Simulation summary

According to PET-MAD-S 1.6 (machine-learned potential), a substitutional Hf atom (HfRu) in hcp ruthenium (1 of 36 replaced) has an energy of substitution of -0.68 eV.
At the DFT-HSE06 level, Al-site Ga (GaAl) (15-fold site) in Al2 Fe3 Si3 in P-1 (1 of 8 replaced) shows an energy of substitution of 0.56 eV.
At the DFT-r2SCAN level, P-site F (FP) in cadmium tin phosphide chalcopyrite (1 of 16 replaced) shows an energy of substitution of -1.98 eV.
At the DFT-r2SCAN level, As substituting for Al in TiCu2Al in Fm-3m (1 in 8) shows an energy of substitution of 1.56 eV.
At the DFT-r2SCAN level, Ga substituting for Ge in Li2PbGeCl6 in R3 (1 in 4) shows an energy of substitution of 0.13 eV.
According to DFT-PBEsol, Zn-site Ag (AgZn) (next to 4 Te) in S1 Te2 Zn3 in C222 (1 of 12 replaced) has an energy of substitution of 1.00 eV.
According to DFT-r2SCAN, Ba-site Rb (RbBa) in Ba1 In4 Zn1 in P2_1/m (1 of 4 replaced) has an energy of substitution of 1.49 eV.
According to DFT-PBEsol, Y-site Ta (TaY) (site 2 of 2) in Ga4 Y3 Zn2 in C2/m (1 of 9 replaced) has an energy of substitution of 2.10 eV.
According to DFT (LDA), Al-site Zn (ZnAl) (site 1 of 3) in Al5 Cu1 in P4/mmm (1 of 20 replaced) (remark: doubtful: it includes the strain energy of another functional's geometry) has an energy of substitution of 0.02 eV.
According to r2SCAN+rVV10, Zn-site Sn (SnZn) in ZnTe (zinc telluride) in P6_422 (1 of 12 replaced) has an energy of substitution of 1.16 eV.
At the PET-OMat-S+D3(BJ) (machine-learned potential) level, Ti substituting for Sc in RbScGeBr6 in P312 (1 in 6) shows an energy of substitution of 2.34 eV.
According to DFT (LDA), Ge-site Al (AlGe) in C4 Ge1 Si4 Sn1 in Cm (1 of 5 replaced) (remark: doubtful: it includes the strain energy of another functional's geometry) has an energy of substitution of 0.16 eV.
At the DFT-HSE06 level, In substituting for Ge in CaB2GeO6 in R-3 (1 in 4) (remark: doubtful: it includes the strain energy of another functional's geometry) shows an energy of substitution of 3.42 eV.
According to r2SCAN+D3(BJ)-ATM, P-site Sn (SnP) (site 3 of 3) in In7 N1 P6 in Cm (1 of 12 replaced) has an energy of substitution of 1.88 eV.
According to PET-OMat-S (machine-learned potential), Hg substituting for Cd (next to 3 S and 1 Se) in Mg3Cd3S2Se4 in P3m1 (1 in 12) has an energy of substitution of 1.01 eV.
According to DFT-r2SCAN, Mn-site Sn (SnMn) in Br5 Li2 Mn1 in Cm (1 of 4 replaced) has an energy of substitution of 0.88 eV.
At the DFT-HSE06 level, N-site S (SN) in Mn1 N3 Sr3 in P6_3/m (1 of 12 replaced) (remark: doubtful: it includes the strain energy of another functional's geometry) shows an energy of substitution of -1.72 eV.
At the MACE-MPA-0 (machine-learned potential) level, Ca-site La (LaCa) in Ca2 F2 Te1 in I4/mmm (1 of 10 replaced) shows an energy of substitution of 0.60 eV.
According to DFT-PBEsol, As substituting for P (site 3 of 3) in La2Ni4GeP3 in Cmm2 (1 in 9) has an energy of substitution of 0.47 eV.
According to BEEF-vdW, Li substituting for Co in B2 CoAl in Pm-3m (1 in 16) has an energy of substitution of 1.08 eV.
According to DFT-r2SCAN, Si-site Bi (BiSi) in monoclinic Pt3Si (1 of 8 replaced) has an energy of substitution of 3.16 eV.
According to DFT-HSE06, Zn-site Cu (CuZn) in As1 In3 Te4 Zn1 in P1 (1 of 4 replaced) (remark: doubtful: it includes the strain energy of another functional's geometry) has an energy of substitution of 1.43 eV.
According to DFT-r2SCAN, Hg substituting for Zn in ZnSnAsSb in Cc (1 in 8) has an energy of substitution of 0.74 eV.
At the PET-MAD-S 1.6 (machine-learned potential) level, Bi substituting for Zr (13-fold site) in Zr6ZnN in P-1 (1 in 18) shows an energy of substitution of 0.03 eV.
According to BEEF-vdW, Ni-site Sb (SbNi) (site 2 of 2) in Ca1 Ni4 O8 in R-3m (1 of 8 replaced) has an energy of substitution of -1.90 eV.
According to DFT-PBEsol, Nb substituting for W in CaWO4 in C2/c (1 in 4) has an energy of substitution of 0.84 eV.
At the r2SCAN+rVV10 level, Ba-site Ca (CaBa) (site 2 of 3) in Ba5 Hf4 S13 in I4/mmm (1 of 10 replaced) shows an energy of substitution of 1.72 eV.
At the r2SCAN+rVV10 level, S-site As (AsS) in Cd1 Cu2 Ge1 S2 Te2 in Fmm2 (1 of 8 replaced) (remark: doubtful: it includes the strain energy of another functional's geometry) shows an energy of substitution of 1.24 eV.
According to PET-MAD-S 1.6 (machine-learned potential), Ir-site Cu (CuIr) (next to 1 Cr and 11 Ir) in Cr1 Ir8 in I4/mmm (1 of 24 replaced) has an energy of substitution of 0.61 eV.
According to DFT (LDA), Cu-site Li (LiCu) in 3R delafossite YCuO2 (1 of 13 replaced) (remark: doubtful: it includes the strain energy of another functional's geometry) has an energy of substitution of -2.32 eV.
At the r2SCAN+rVV10 level, Ru-site Pd (PdRu) (next to 3 Al, 1 Co, 7 Cu and 3 Ru) in Al1 Co1 Cu4 Ru2 in R3m (1 of 8 replaced) shows an energy of substitution of -0.92 eV.
At the r2SCAN+rVV10+SOC level, C-site P (PC) (site 3 of 3) in C3 Hf3 N2 Zr2 in Cm (1 of 9 replaced) (remark: doubtful: it includes the strain energy of another functional's geometry) shows an energy of substitution of 1.12 eV.